DFT results

| crystal | symmetry | functional | mean density of states in a window of roughly ±0.4 eV centred on E_F [states/eV per atom] |
|---|---|---|---|
| Ag2CuSnS4 | I-4, No. 82 | r2SCAN | 0.571 |
| NbMo5CN5 | Pm | r2SCAN | 0.430 |